Simulation summary

trigonal Mg6S3SeTe2 [P3m1] | PET-OMAD-S (machine-learned potential) | Voigt–Reuss–Hill shear modulus: 13.17 GPa | Hill-averaged Young's modulus: 35.98 GPa | elastic stiffness c11: 66.83 GPa | elastic stiffness c12: 39.27 GPa | elastic stiffness c13: 30.55 GPa | elastic stiffness c33: 67.16 GPa
L12 TiPt3 | PBEsol | Voigt–Reuss–Hill shear modulus: 125.8 GPa | Hill-averaged Young's modulus: 326.3 GPa | elastic stiffness c11: 388.1 GPa | elastic stiffness c12: 207.5 GPa | elastic stiffness c44: 157.1 GPa | Poisson's ratio ν_H in the Hill approximation: 0.297
BaHfO2S [P4/mmm] | MACE-MPA-0 (machine-learned potential) | Voigt–Reuss–Hill shear modulus: 55.55 GPa | Hill-averaged Young's modulus: 140.3 GPa | elastic stiffness c11: 219.4 GPa | elastic stiffness c12: 108.0 GPa | elastic stiffness c13: 37.59 GPa | elastic stiffness c33: 135.0 GPa
rhombohedral ZnSiN2 [R3m] | PET-MAD-S 1.6 (machine-learned potential) | Voigt–Reuss–Hill shear modulus: 98.51 GPa | Hill-averaged Young's modulus: 251.2 GPa | elastic stiffness c11: 347.9 GPa | elastic stiffness c12: 112.5 GPa | elastic stiffness c13: 95.45 GPa | elastic stiffness c33: 369.6 GPa
tetragonal CoPdSi2 [P4mm] | PET-OMat-S (machine-learned potential) | Voigt–Reuss–Hill shear modulus: 64.98 GPa | Hill-averaged Young's modulus: 173.1 GPa | Poisson's ratio ν_H in the Hill approximation: 0.332 | longitudinal wave speed c_L in a polycrystal: 6.015 km/s | transverse acoustic velocity v_T in polycrystalline form: 3.016 km/s | Debye temperature from elastic wave velocities: 429.7 K
trigonal NbMoCN [P3m1], P3m1 ordering, 62% unlike pairs | SevenNet-l3i5 (machine-learned potential) | Voigt–Reuss–Hill shear modulus: 104.5 GPa | Hill-averaged Young's modulus: 280.9 GPa | elastic stiffness c11: 436.6 GPa | elastic stiffness c12: 247.5 GPa | elastic stiffness c13: 230.1 GPa | elastic stiffness c33: 407.5 GPa
tetragonal HgMg2SeTe2 [I-4m2] | PET-OMat-S (machine-learned potential) | Voigt–Reuss–Hill shear modulus: 14.06 GPa | Hill-averaged Young's modulus: 37.43 GPa | elastic stiffness c11: 59.89 GPa | elastic stiffness c12: 21.53 GPa | elastic stiffness c13: 31.40 GPa | elastic stiffness c33: 44.62 GPa
trigonal In2MoO6 [P-31m] | PBEsol | Voigt–Reuss–Hill shear modulus: 93.04 GPa | Hill-averaged Young's modulus: 241.0 GPa | elastic stiffness c11: 321.5 GPa | elastic stiffness c12: 146.8 GPa | elastic stiffness c13: 142.7 GPa
In2GaAlO6 [P-6m2] | PBE | Voigt–Reuss–Hill shear modulus: 79.63 GPa | Hill-averaged Young's modulus: 207.5 GPa | elastic stiffness c11: 269.3 GPa | elastic stiffness c12: 136.8 GPa | elastic stiffness c13: 122.8 GPa
orthorhombic Al3NPAs [Imm2] | PET-OMAD-S (machine-learned potential) | Voigt–Reuss–Hill shear modulus: 47.68 GPa | Hill-averaged Young's modulus: 123.5 GPa | Poisson's ratio ν_H in the Hill approximation: 0.295 | Vickers hardness H_V from an empirical formula: 7.200 GPa | longitudinal wave speed c_L in a polycrystal: 7.096 km/s | transverse acoustic velocity v_T in polycrystalline form: 3.828 km/s
tetragonal PtPd [P4/mmm], lattice parameters set to PtAu values | PET-OMAD-S (machine-learned potential) | Voigt–Reuss–Hill shear modulus: 35.80 GPa | Hill-averaged Young's modulus: 100.1 GPa | elastic stiffness c11: 244.2 GPa | elastic stiffness c12: 110.3 GPa | elastic stiffness c13: 141.5 GPa | elastic stiffness c33: 194.2 GPa
monoclinic MnCoB2 [P2_1/m] | PET-OMat-S (machine-learned potential) | Voigt–Reuss–Hill shear modulus: 150.8 GPa | Hill-averaged Young's modulus: 378.7 GPa | Poisson's ratio ν_H in the Hill approximation: 0.255 | longitudinal wave speed c_L in a polycrystal: 8.097 km/s | transverse acoustic velocity v_T in polycrystalline form: 4.643 km/s | Debye temperature from elastic wave velocities: 766.5 K
trigonal Cd4Hg2S5Te [P3m1] | Stillinger-Weber (force field) | Voigt–Reuss–Hill shear modulus: 30.43 GPa | Hill-averaged Young's modulus: 78.01 GPa | elastic stiffness c11: 101.8 GPa | elastic stiffness c12: 37.71 GPa | elastic stiffness c13: 37.22 GPa | elastic stiffness c33: 108.5 GPa
tetragonal TiTaRuAl [P4mm] | PET-OMat-S (machine-learned potential) | Voigt–Reuss–Hill shear modulus: 64.62 GPa | Hill-averaged Young's modulus: 170.2 GPa | elastic stiffness c11: 298.3 GPa | elastic stiffness c12: 82.40 GPa | elastic stiffness c13: 129.5 GPa | elastic stiffness c33: 159.5 GPa
tetragonal ordered CsTa0.5Nb0.5O3 [P4/mmm] | MACE-MPA-0+D3(BJ) (machine-learned potential) | Voigt–Reuss–Hill shear modulus: 109.4 GPa | Hill-averaged Young's modulus: 270.2 GPa | elastic stiffness c11: 322.7 GPa | elastic stiffness c12: 93.73 GPa | elastic stiffness c13: 93.59 GPa | elastic stiffness c33: 323.3 GPa
tetragonal Mg6Zn2CN [P4/mmm] | PET-OMat-S (machine-learned potential) | Voigt–Reuss–Hill shear modulus: 43.31 GPa | Hill-averaged Young's modulus: 107.2 GPa | elastic stiffness c11: 123.3 GPa | elastic stiffness c12: 39.73 GPa | elastic stiffness c13: 41.10 GPa | elastic stiffness c33: 123.1 GPa
hexagonal WMo2N3 [P-6m2] | PET-OMat-S (machine-learned potential) | Voigt–Reuss–Hill shear modulus: 219.2 GPa | Hill-averaged Young's modulus: 543.6 GPa | energy relative to the P-3m1 ordering: -0.076 meV/atom
Mg2AsBr [R3m] | PBE | Voigt–Reuss–Hill shear modulus: 9.38 GPa | Hill-averaged Young's modulus: 24.53 GPa | elastic stiffness c11: 57.92 GPa | elastic stiffness c12: 32.40 GPa | elastic stiffness c13: 8.97 GPa
galena (PbS) | r2SCAN | Voigt–Reuss–Hill shear modulus: 32.35 GPa | Hill-averaged Young's modulus: 81.86 GPa | elastic stiffness c11: 138.9 GPa | elastic stiffness c12: 17.67 GPa | elastic stiffness c44: 20.66 GPa [observed: shear modulus = 31.9 GPa (galena, 298 K, isotropic average), Young's modulus = 70.2 GPa (300 K, from measured sound speeds, ultrasonic pulse-echo), C11 = 127 GPa (rock salt, 300 K), C12 = 29.8 GPa (cubic), C44 = 24.8 GPa (300 K)]
cubic Mo6PtAl [Pm-3] | PET-OMat-S (machine-learned potential) | Voigt–Reuss–Hill shear modulus: 88.56 GPa | Hill-averaged Young's modulus: 233.9 GPa | elastic stiffness c11: 371.7 GPa | elastic stiffness c12: 140.3 GPa | elastic stiffness c44: 73.99 GPa
cubic ordered CsIn0.5Al0.5Cl3 [Fm-3m] | PET-OMAD-S (machine-learned potential) | Voigt–Reuss–Hill shear modulus: 9.53 GPa | Hill-averaged Young's modulus: 25.37 GPa | elastic stiffness c11: 51.22 GPa | elastic stiffness c12: 11.93 GPa | elastic stiffness c44: 5.60 GPa
tetragonal Sr3HfMn2O9 [P4mm] | PET-OMat-S (machine-learned potential) | Voigt–Reuss–Hill shear modulus: 92.28 GPa | Hill-averaged Young's modulus: 225.4 GPa | elastic stiffness c11: 265.0 GPa | elastic stiffness c12: 67.62 GPa | elastic stiffness c13: 63.59 GPa | elastic stiffness c33: 294.1 GPa
cubic LiCd [Fd-3m], lattice parameters set to LiAl values | PET-OMAD-S (machine-learned potential) | Voigt–Reuss–Hill shear modulus: 21.06 GPa | Hill-averaged Young's modulus: 57.76 GPa | elastic stiffness c11: 83.23 GPa | elastic stiffness c12: 70.72 GPa | elastic stiffness c44: 44.50 GPa | Poisson's ratio ν_H in the Hill approximation: 0.371
Li3Ge [Fm-3m], on the lattice of Li3Pb | PET-MAD-S 1.6 (machine-learned potential) | Voigt–Reuss–Hill shear modulus: 11.98 GPa | Hill-averaged Young's modulus: 27.94 GPa | elastic stiffness c11: 18.72 GPa | elastic stiffness c12: 11.59 GPa | elastic stiffness c44: 25.28 GPa | Poisson's ratio ν_H in the Hill approximation: 0.167
TaNbC2 [P4/mmm] | PET-OMAD-S (machine-learned potential) | Voigt–Reuss–Hill shear modulus: 142.4 GPa | Hill-averaged Young's modulus: 367.1 GPa | elastic stiffness c11: 471.3 GPa | elastic stiffness c12: 264.6 GPa | elastic stiffness c13: 132.9 GPa | elastic stiffness c33: 602.9 GPa
CSi7 [I-42m] | GFN1-xTB (tight binding) | Voigt–Reuss–Hill shear modulus: 56.44 GPa | Hill-averaged Young's modulus: 144.2 GPa | elastic stiffness c11: 161.2 GPa | elastic stiffness c12: 81.64 GPa | elastic stiffness c13: 82.55 GPa
rhombohedral Zr4SiO10 [R-3m] | SevenNet-l3i5 (machine-learned potential) | Voigt–Reuss–Hill shear modulus: 53.50 GPa | Hill-averaged Young's modulus: 149.2 GPa | elastic stiffness c11: 292.3 GPa | elastic stiffness c12: 203.0 GPa | elastic stiffness c13: 201.2 GPa | elastic stiffness c33: 318.7 GPa
rhombohedral ordered MgSn0.5Ge0.5O3 [R3] | rigid-ion Morse (force field) | Voigt–Reuss–Hill shear modulus: 78.97 GPa | Hill-averaged Young's modulus: 204.3 GPa | elastic stiffness c11: 328.5 GPa | elastic stiffness c12: 130.3 GPa | elastic stiffness c13: 85.12 GPa | elastic stiffness c33: 251.3 GPa
rhombohedral TiSiC2 [R3m] | MACE-MPA-0 (machine-learned potential) | Voigt–Reuss–Hill shear modulus: 59.36 GPa | Hill-averaged Young's modulus: 158.3 GPa | elastic stiffness c11: 285.9 GPa | elastic stiffness c12: 155.4 GPa | elastic stiffness c13: 85.44 GPa | elastic stiffness c33: 230.1 GPa
trigonal Zn3SSeTe [P3m1] | PBEsol | Voigt–Reuss–Hill shear modulus: 27.85 GPa | Hill-averaged Young's modulus: 72.63 GPa | elastic stiffness c11: 100.8 GPa | elastic stiffness c12: 45.07 GPa | elastic stiffness c13: 36.39 GPa
monoclinic CoPtNi2Si4 [Pm] | SevenNet-l3i5 (machine-learned potential) | Voigt–Reuss–Hill shear modulus: 50.22 GPa | Hill-averaged Young's modulus: 136.8 GPa | Poisson's ratio ν_H in the Hill approximation: 0.362 | longitudinal wave speed c_L in a polycrystal: 5.441 km/s | transverse acoustic velocity v_T in polycrystalline form: 2.532 km/s | Debye temperature from elastic wave velocities: 362.7 K
orthorhombic TaSbO5 [Cmcm] | PET-OMat-S (machine-learned potential) | Voigt–Reuss–Hill shear modulus: 41.31 GPa | Hill-averaged Young's modulus: 109.2 GPa